Computed values

cubic Tl3ScF6 in Fm-3m by DFT-HSE06 => theoretical least direct gap 4.38 eV, theoretical band gap with spin-orbit coupling 3.74 eV, theoretical least direct gap with spin-orbit coupling 4.11 eV
AcNpHfO6 in P-31c by r2SCAN+U => electrons per atom (filled shells, Ac 6d) 0.9, band centre from the valence band top (filled shells, Ac 6d) -3.64 eV, electrons per atom (filled shells, Ac 5f) 0.4, band centre from the valence band top (filled shells, Ac 5f) -2.94 eV, electrons per atom (filled shells, Np 6d) 1.5, band centre from the valence band top (filled shells, Np 6d) -4.14 eV
BiN3S4Cl4 in P-1 by r2SCAN+rVV10 => field gradient Vzz (Bi) -19.1 ×10²¹ V/m², field gradient's asymmetry (Bi) 0.31, quadrupole coupling size (Bi) 195 MHz, highest NQR line (Bi) 32.2 MHz
monoclinic Ba2Mg5Zn4 in C2/m by DFT-r2SCAN => permittivity at 633 nm (ε1) -11, permittivity at 633 nm (ε2) 15
monoclinic Sc2Rh2Ga3Ge in Cm by DFT-r2SCAN => elastic constant (C46) 2.9 GPa
trigonal RbInUBr6 in P-31c by r2SCAN+U => mean Bader charge (Rb) 0.88 e, mean Bader charge (In) 0.77 e, mean Bader charge (U) 2.26 e, mean Bader charge (Br) -0.65 e
orthorhombic K2P3 in Fmmm by r2SCAN+rVV10 => mean Bader charge (K) 0.79 e, mean Bader charge (P) -0.53 e
triclinic Sr2ZrWO6 in P-1 by r2SCAN+U => largest spin moment within a sphere 0.89 μB
cubic TaMn4Ga in F-43m by DFT-r2SCAN => bulk modulus 133 GPa
monoclinic Cs3ZnF6 in C2/m by DFT-r2SCAN => mean Bader basin volume (Cs) 34.4 Å³, mean Bader basin volume (Zn) 7.4 Å³, mean Bader basin volume (F) 15.9 Å³
hexagonal YFe3Ge2 in P63/mmc by DFT-r2SCAN => reflectance (450 nm) 43 %, reflectance (550 nm) 50 %, reflectance (633 nm) 57 %, reflectance (650 nm) 58 %
monoclinic C8H16N2O2S2 in P21/c by r2SCAN+rVV10 => electron effective mass 4.10 m_e
double perovskite Cs2AgInF6 in Fm-3m by DFT-r2SCAN => electron effective mass 0.46 m_e
tetragonal MnFe2 in I41/amd by DFT-r2SCAN => formation energy 0.1 eV/atom
rhombohedral Sc8C3S4F in R-3m by DFT-r2SCAN => states at the Fermi level 0.30 per eV per atom
tetragonal LiCuIn2Te4 in I-4 by r2SCAN+rVV10 => hole mass (in the ab plane) 0.62 m_e, hole mass (along c) 0.70 m_e
monoclinic C6H16Cl2GeN8 in C2/c by r2SCAN+rVV10 => quadrupole coupling size (Cl) 38.0 MHz, highest NQR line (Cl) 19.0 MHz
hexagonal La3IrIn5 in P-62m by DFT-r2SCAN => permittivity at 633 nm (ε1) 7.0, permittivity at 633 nm (ε2) 23
Pd4AuSb in C2/m by DFT-r2SCAN => nearest neighbours (Pd–Pd) 2.78 Å, nearest neighbours (Pd–Sb) 2.80 Å, nearest neighbours (Pd–Au) 2.81 Å
Bi2SnF8 in C2/m by DFT-r2SCAN => electrons per atom (filled shells, Sn 5p) 0.6, band centre from the valence band top (filled shells, Sn 5p) -3.77 eV, electrons per atom (filled shells, F 2p) 5.6, band centre from the valence band top (filled shells, F 2p) -3.03 eV
monoclinic BaAg(SO4)2 in C2/m by DFT-r2SCAN => volume 15 Å³/atom
orthorhombic Gd(OH)2Cl in Pnma by r2SCAN+rVV10 => energy above hull 0.0 meV/atom, cohesive energy 4.99 eV/atom, density 5.25 g/cm³
KSr2Cd2Sb3 in Pnma by r2SCAN+rVV10 => mean Bader charge (K) 0.76 e, mean Bader charge (Sr) 1.41 e, mean Bader charge (Cd) 0.15 e, mean Bader charge (Sb) -1.29 e
Li2CoSn3O8 in R-3m by DFT-HSE06 => sizes of the largest moments within atomic spheres (Co) 2.64 μB